Calculated properties

When the actinium hydride AcH2 in Fm-3m is calculated with anisotropic Eliashberg theory in PBEsol, the superconducting critical temperature T_c (anisotropic Migdal–Eliashberg) is 0.0 K.
We ran r2SCAN+rVV10 on PbCuSF in P4/nmm and found that its magnetization M is 0.00 μB per atom.
We ran r2SCAN+rVV10 on LaBrCl2 in P21/m (remark: without LO-TO splitting) and found that its top zone-centre optical mode is 240 cm^-1.
When the Li-Ag-Au compound LiAgAu2 in P4/mmm is calculated with r2SCAN, the heat of formation is -0.32 eV/atom.
We ran r2SCAN+rVV10 on HgAsO3 in P-31m and found that its electron band mass is 0.22 mₑ.
In the lab, ThW2O8 (phase not stated) shows a formation enthalpy of -710.8 kcal/mol, or -2.802 eV/atom. We ran r2SCAN on the thorium tungsten oxide ThW2O8 in P422 and found that its heat of formation is -2.74 eV/atom.
When K3SeF in Pnma is calculated with r2SCAN+rVV10, the magnetization M is 0.00 μB per atom.
When AgSiF5 in I-4 (gap: HSE06, wavelength: 589, thickness: 500) is calculated with an independent-particle absorption spectrum (r2SCAN, shifted to HSE06's gap), the calculated energy of the absorption threshold above the fundamental gap is 1.01 eV, the spread of the absorption onset energy E_onset between polarisations is 0.65 eV, the optical absorption coefficient α at 589 nm is 0.00 per μm, the photovoltaic efficiency limit for an absorber thickness of 500 nm is 0.0 %, the optical constant n at 589 nm is 1.46 and the birefringence (λ = 589 nm) is 0.021.
We ran PBEsol on ThNTe in P4/nmm and found that its heat of formation is -1.40 eV/atom.
We ran r2SCAN+rVV10 on the potassium silver indium phosphide K2AgInP2 in Ibam and found that its mean atomic volume is 26.9 Å^3/atom.
We ran r2SCAN on the magnesium ruthenium germanide Mg2Ru2Ge in I4/mmm and found that its density is 6.86 g/cc, its energy relative to competing phases is 121 meV/atom, its energy of cohesion is 4.13 eV/atom and its DOS at the Fermi level is 0.69 per eV per atom.
When the cesium magnesium bromide Cs4MgBr6 in P4/mnc is calculated with r2SCAN, the magnetization M is 0.00 μB per atom.
When the Na-Ag-In-Sn compound NaAgIn4Sn in P4/mmm is calculated with anisotropic Eliashberg theory in PBEsol, the superconducting critical temperature T_c (anisotropic Migdal–Eliashberg) is 2.8 K.
When the thallium lead tantalum oxide TlPb2Ta3O10 in P4/mmm is calculated with HSE06, the heat of formation is -2.29 eV/atom.
We ran r2SCAN on the Sr-Pt-Al compound SrPt2Al2 in I4/mmm and found that its mean atomic volume is 20.3 Å^3/atom.
When the lithium barium nitride LiBaN in P42/mmc is calculated with r2SCAN, the magnetization M is 0.00 μB per atom.
We ran r2SCAN+rVV10 on Na3VS4 in I-43m (remark: without LO-TO splitting) and found that its top zone-centre optical mode is 456 cm^-1.
We ran r2SCAN+rVV10 with independent particles and HSE06's gap, where absorption reaches 1 per μm on Cs3OBr in P63/mmc and found that its photon energy at which the absorption coefficient reaches 1 μm⁻¹ is 3.23 eV.
We ran r2SCAN+rVV10 on Pb3Te2Br2 in C2/m and found that its mean atomic volume is 36.1 Å^3/atom.
When the Sc-Al compound ScAl3 in I4/mmm is calculated with isotropic Eliashberg theory in r2SCAN, the r2SCAN superconducting transition temperature from isotropic Eliashberg theory is 0.0 K.
When the lithium nickel titanium oxide Li2Ni2TiO5 in C2/m is calculated with r2SCAN+U, the density is 4.88 g/cc and the energy relative to competing phases is 23 meV/atom.
We ran r2SCAN on Mg2B3C in Pmm2 and found that its minimum plasma energy over polarizations is 5.78 eV, its flat-surface solar absorptance is 37 %, its −ε_1/ε_2 at 633 nm is 0.62, its reflectivity at 633 nm is 53 %, its daylight transmittance at a film thickness of 10 nm is 62 % and its polarization contrast in reflectance at 633 nm is 47 points.
When LiFeP in P4/nmm is calculated with r2SCAN, the density is 3.70 g/cc, the energy relative to competing phases is -35 meV/atom, the energy of cohesion is 3.81 eV/atom and the DOS at the Fermi level is 0.11 per eV per atom.
When CaRhIn4 in Pmma is calculated with r2SCAN, the hyperbolic window width ΔE is 0.00 eV, the chroma is 3, the L* is 84, the redness (a*) is -1, the b* is 3 and the minimum plasma energy over polarizations is 3.10 eV.